Calculated properties

According to DFT-r2SCAN, Y3AuIn3 (C2/m) has an electrons per atom (filled shells, Y 4d) of 1.9, a band centre from the Fermi level (filled shells, Y 4d) of -1.84 eV, an electrons per atom (filled shells, Au 5d) of 9.5, a band centre from the Fermi level (filled shells, Au 5d) of -5.01 eV, an electrons per atom (filled shells, In 5s) of 1.2 and a band centre from the Fermi level (filled shells, In 5s) of -5.80 eV.